First-principles data

Formula	Space group	Case	Functional	Remark	Result	observed
Hf2TaAlC4 (hafnium tantalum aluminum carbide)	Pmmm	-	PBEsol	-	K0 248 GPa	-
MgScAu2Si2 (magnesium scandium gold silicide)	P-6m2	-	r2SCAN	-	average volume per atom 17.5 A^3/atom	-
Hg3SSeTe	Imm2	cell parameters taken from Cd3SSeTe	PBEsol	-	calculated band gap 0.00 eV	-
La2RhCuC (lanthanum rhodium copper carbide)	P4/mmm	-	HSE06	-	average volume per atom 21.7 A^3/atom	-
Au-Pd compound AuPd	I41/amd	cell parameters taken from AuCu	r2SCAN+D3(BJ)-ATM	-	electronic DOS in a window of about ±0.2 eV centered on the Fermi energy 0.490 states/eV per atom; average Fermi velocity 5.060 10⁵ m/s	-
Ti2Ta4N3 (titanium tantalum nitride)	Cm	-	r2SCAN	-	density 12.34 g/cm3; mean nearest-neighbor separation 2.114 Å; length of lattice vector a 5.270 Å; b-axis length 9.055 Å; c 4.861 Å; cell angle beta (conventional cell) 90.73 °	-
Cd3AsBr2Cl	Pm	-	PET-OMAD-S (machine-learned potential)	-	formation enthalpy -0.64 eV per atom	-
Ti-Mo-Cu compound TiMo2Cu	F-43m	-	HSE06	-	electronic DOS in a window of about ±0.2 eV centered on the Fermi energy 0.888 states/eV per atom; average Fermi velocity 2.917 10⁵ m/s	-
Sc2Se3	Immm	+1% uniaxial strain along [010]	revM06	-	calculated band gap 3.04 eV	unstrained Sc2Se3 (Fddd): band gap 2.13 eV
Rb2SeCl4I2	I4/m	-	PBEsol	without LO-TO splitting	highest Γ-point phonon frequency 259 cm^-1	-
Fe-Co-Ga compound FeCo3Ga4	P4/mmm	-	r2SCAN	doubtful: the cells may be in different spin or electronic states, so their differences needn't come from the stated change	frequency of the lowest Γ-point optical mode (negative values denote imaginary frequencies) 87.12 cm^-1	-
ScAsSe	I4/mmm	-	PBEsol	-	Hill shear modulus 54.09 GPa; E_Hill 135.7 GPa; elastic stiffness coefficient c11 167.8 GPa; elastic stiffness coefficient c12 87.25 GPa; elastic stiffness coefficient c13 40.91 GPa; elastic stiffness coefficient c33 160.0 GPa	-
Nb-Cu compound NbCu	P2/m	-	PET-OMat-S (machine-learned potential)	-	average volume per atom 15.1 A^3/atom	-
Ga5P4Sb	Cm	-	PBEsol	-	calculated band gap 0.74 eV	-
β-Cu2HgI4	I-42m	under uniaxial strain of -1.5% in the [001] direction	r2SCAN	-	frequency of the lowest Γ-point optical mode (negative values denote imaginary frequencies) 36.98 cm^-1	-
Mg2SCl2	R-3m	-	PET-OMat-S+D3(BJ) (machine-learned potential)	-	elastic stiffness coefficient c44 12.14 GPa; Poisson's ratio (Voigt–Reuss–Hill average) 0.242	-
Mg2Ge4Te2SSe3	Cm	-	WC	doubtful: it includes the strain energy of another functional's geometry	ΔE_mix vs. Cm Mg2Ge4S3Se3 and Cm Mg2Ge4Te3Se3 -5.035 meV atom⁻¹	-
Be2PN3	Cmc21	10 GPa	HISS	-	calculated direct band gap 7.194 eV	-
YAsO3	R3m	-	MACE-MPA-0 (machine-learned potential)	-	average volume per atom 18.0 A^3/atom	-
Mg-Zr-Rh compound MgZr2Rh	P4mm	3 GPa	PBEsol	-	electronic DOS in a window of about ±0.2 eV centered on the Fermi energy 0.477 states/eV per atom; average Fermi velocity 4.116 10⁵ m/s	-
Li2YLuSeS3	Pm	-	PBEsol	-	polycrystalline transverse sound velocity 2.606 km s⁻¹; ΘD (elastic) 317.9 K	-
Ti-Ni-Cu compound Ti3NiCu8	P-3m1	-	PBEsol	-	electronic DOS in a window of about ±0.4 eV centered on the Fermi energy 0.704 states/eV per atom; Hill shear modulus 25.28 GPa; E_Hill 71.85 GPa; elastic stiffness coefficient c11 198.1 GPa; elastic stiffness coefficient c12 154.2 GPa; elastic stiffness coefficient c13 97.43 GPa	-
Mn4GaAl	Cmmm	-	r2SCAN	-	length of lattice vector a 3.928 Å; b-axis length 8.812 Å; c 3.928 Å; density 7.730 g/cm3; mean nearest-neighbor separation 2.398 Å; minimum first-shell distance around Ga 2.510 Å	-
Cu2ZnGeTe4	I-4	-	BEEF-vdW	-	formation enthalpy -0.19 eV per atom	-
La-Ni-Sn compound LaNi2Sn	R-3m	-	PBEsol	-	elastic stiffness coefficient c13 56.82 GPa; elastic stiffness coefficient c33 102.7 GPa; elastic stiffness coefficient c44 29.84 GPa; unscreened plasma energy averaged over polarisation directions 4.607 eV; bare in-plane plasma frequency ωp,ab 5.023 eV; direction-averaged ρλ 11.05 10⁻¹⁶ Ω m²	-
AgCu2InSe4 (silver copper indium selenide)	I-42m	cell parameters taken from AgCd2InSe4	PBEsol	without LO-TO splitting	highest Γ-point phonon frequency 157 cm^-1	-
Hf4CO3	P4/mmm	-	r2SCAN	-	formation enthalpy -1.96 eV per atom	-
FrCs3I4	Cmmm	-	PET-MAD-S 1.6 (machine-learned potential)	-	formation enthalpy -1.89 eV per atom	-
CaF2-type CoSi2	-	-	HSE03	-	calculated band gap 0.00 eV	-
Na2CuPS4	I-4	-	HSEsol	-	Hill shear modulus 9.80 GPa; E_Hill 26.95 GPa; elastic stiffness coefficient c11 71.35 GPa; elastic stiffness coefficient c12 29.65 GPa; elastic stiffness coefficient c13 35.91 GPa; elastic stiffness coefficient c33 31.80 GPa	-
Cd3Hg2SSe4	R3m	-	HISS	-	average volume per atom 27.9 A^3/atom	-
Co-Ni-Cu-In compound CoNi3Cu2In2	Fmmm	-	PET-OMat-S (machine-learned potential)	-	Hill shear modulus 60.73 GPa; E_Hill 159.7 GPa; maximum zone-centre vibrational frequency of the computational cell 260.0 cm^-1; Poisson's ratio (Voigt–Reuss–Hill average) 0.315; polycrystalline longitudinal sound velocity 4.933 km s⁻¹; polycrystalline transverse sound velocity 2.564 km s⁻¹	-